Simulation summary

Boltzmann equation in the hybrid HSE06 run on Bi2Y5O6F9 (space group Cmc21) finished: relative coherence contribution to the lattice thermal conductivity at 300 K (HSE06) = 53 %, mean relative phonon linewidth at 300 K (HSE06) = 6.5 %, HSE06-BTE ⟨κl⟩ at 300 K = 1.29 W/m·K